- CSi7 (I-42m): HSE06@PBE theoretical E_g^dir 0.953 eV